bixbyite O3Y2, nickel at the yttrium position, charge -2, spin 1/2, on the Y site with 6 O at a mean 2.28 Å, about C1 symmetry, nucleus: Y with 6 O at 2.22 to 2.33 Å, 3.24 Å from the atom with the most spin by DD-PBE0 on HSE06 geometries (remark: hardly checked against measurements for such a metal; the isotropic part lacks core polarization) => isotropic HFCC of ⁸⁹Y 3.35 MHz, ⁸⁹Y dipolar hyperfine coupling constant T (A∥ = A_iso + 2T) 0.18 MHz
HfZrO4 (Pc), F on O's site next to Y on Hf's site, polar orthorhombic phase, Hf and Zr in alternate (001) planes, charge +1, spin 1/2, on the O site with 2 Hf and 1 Zr at a mean 2.11 Å, about C1 symmetry, nucleus: Y with 1 F at 2.20 Å and 6 O at 2.20 to 2.35 Å, part of the defect, 2.35 Å from the atom with the most spin by DD-PBE0 on HSE06 geometries (remark: a lower, rearranged state exists; the isotropic part lacks core polarization) => isotropic HFCC of ⁸⁹Y 1.16 MHz, ⁸⁹Y dipolar hyperfine coupling constant T (A∥ = A_iso + 2T) -0.60 MHz
anatase O2Ti, complex formed by yttrium at the titanium position and fluorine at the oxygen position, charge +1, spin 1/2, about C2v symmetry, nucleus: Y with 5 O at 2.14 to 2.33 Å and 1 F at 2.22 Å, part of the defect, 2.33 Å from the atom with the most spin by DD-PBE0 on HSE06 geometries (remark: a lower, rearranged state exists; the isotropic part lacks core polarization) => isotropic HFCC of ⁸⁹Y 4.79 MHz, ⁸⁹Y dipolar hyperfine coupling constant T (A∥ = A_iso + 2T) -0.44 MHz
α-Al2O3, complex formed by interstitial hydrogen and yttrium at the aluminum position, charge 0, spin 1/2, about C1 symmetry, nucleus: Y with 6 O at 2.06 to 2.29 Å, part of the defect, 2.78 Å from the atom with the most spin by DD-PBE0 on HSE06 geometries (remark: this charge is never the stable one; the isotropic part lacks core polarization) => isotropic HFCC of ⁸⁹Y 2.25 MHz, ⁸⁹Y dipolar hyperfine coupling constant T (A∥ = A_iso + 2T) 0.08 MHz
monoclinic O2Zr, complex formed by yttrium at the zirconium position and aluminum at the zirconium position, charge -1, spin 1/2, about C1 symmetry, nucleus: Y with 7 O at 2.16 to 2.57 Å, part of the defect, 2.57 Å from the atom with the most spin by DD-PBE0 on HSE06 geometries (remark: this charge is never the stable one; the isotropic part lacks core polarization) => isotropic HFCC of ⁸⁹Y -8.05 MHz, ⁸⁹Y dipolar hyperfine coupling constant T (A∥ = A_iso + 2T) -1.86 MHz
hafnon (HfO4Si), complex formed by yttrium at the hafnium position and a silicon-on-hafnium antisite, charge -2, spin 1/2, about C1 symmetry, nucleus: Y with 8 O at 2.18 to 2.39 Å, part of the defect, 3.2 Å from the atom with the most spin by PBEsol on HSE06 geometries (remark: the isotropic part lacks core polarization) => isotropic HFCC of ⁸⁹Y -1.50 MHz, ⁸⁹Y dipolar hyperfine coupling constant T (A∥ = A_iso + 2T) -0.15 MHz
monoclinic HfO2 (P21/c), Y on Hf's site next to interstitial H, charge +1, spin 1/2, about C1 symmetry, nucleus: Y with 7 O at 2.16 to 2.39 Å, part of the defect, 2.39 Å from the atom with the most spin by r2SCAN on HSE06 geometries (remark: the isotropic part lacks core polarization) => isotropic HFCC of ⁸⁹Y 2.60 MHz, ⁸⁹Y dipolar hyperfine coupling constant T (A∥ = A_iso + 2T) -0.10 MHz
hexagonal La2O3 (P-3m1), Al on La's site next to Y on La's site, charge +1, spin 1/2, about C1 symmetry, nucleus: Y with 7 O at 2.25 to 2.61 Å, part of the defect, 2.47 Å from the atom with the most spin by r2SCAN on HSE06 geometries (remark: a lower, rearranged state exists; the isotropic part lacks core polarization) => isotropic HFCC of ⁸⁹Y 6.58 MHz, ⁸⁹Y dipolar hyperfine coupling constant T (A∥ = A_iso + 2T) 0.20 MHz